r2SCAN gives hexagonal Co7Zn intermetallic in P-6m2 a D_calc of 9.07 g/cm³, a formation energy ΔEcp relative to the most competing phases of 63 meV per atom, a cohesive energy of the solid of 4.27 eV/atom and a density of states at the Fermi energy of 0.56 per eV per atom.
r2SCAN predicts that monoclinic potassium cobalt selenide (KCo2Se3) in P21/m has a magnetization M of 0.0 μB per atom.
r2SCAN+rVV10 gives pyrite-type MgTe2 a heat of formation of -0.7 eV/atom.
r2SCAN predicts that La2CuSn6 in Amm2 has a magnetization M of 0.0 μB per atom.
r2SCAN+U predicts that orthorhombic sodium nickel vanadium fluoride (Na2NiVF7) in Imma has a D_calc of 3.48 g/cm³ and a formation energy ΔEcp relative to the most competing phases of 7 meV per atom.
r2SCAN gives CuHg2BS4 in I-4 a shear modulus G of 30 GPa and a Young's modulus of 79 GPa.
r2SCAN predicts that monoclinic manganese iron tantalum oxide (Mn2FeTaO6) in Pc (remark: the magnetic order is undecided) has a maximum on-site magnetic moment of 4.10 μ_B, a saturation magnetization of 0.00 T and an energetic preference for ferromagnetism over the lowest-lying alternative ordering of -85.9 meV per magnetic atom.
HSE06 predicts that cubic zinc beryllium selenide (Zn3BeSe4) in P-43m has a computed Eg (direct) of 3.05 eV.